Simulation summary

PBE0@PBE gives the (001) surface of InNbO4 (space group P2/c) (10.4 Å film) a calculated direct gap E_g,dir of 5.062 eV.